First-principles data

Crystal, Symmetry, Case, Method, Result, observed
hexagonal NiSe, P63/mmc, -, r²SCAN, a 3.652 Å; c 5.259 Å; ρ_calc 7.526 g cm⁻³; average nearest-neighbour interatomic distance 2.485 Å; average distance from Ni to its 8 nearest neighbors 2.521 Å, "a = 3.66, c = 5.33 Å (β, NiAs type), density 7.2 g/cm³ (hexagonal, 298 K)"
SrCo2GeN, Cmcm, "(100) surface, 3.9 Å film", r²SCAN, γ_surf 1.36 J/m², -
K₂AsHF₆, P1, "neutral V_{F} (site 4 of 6), 30-atom cell", r²SCAN, net spin magnetic moment per cell 1 Bohr magnetons; maximum local spin moment 0.158 Bohr magnetons, -
cadmium germanium phosphide chalcopyrite, -, -, r2SCANh, theoretical width of the largest electronic gap close to EF 1.843 eV; theoretical energy separation between the highest filled and lowest empty states 1.843 eV, band gap 1.8 eV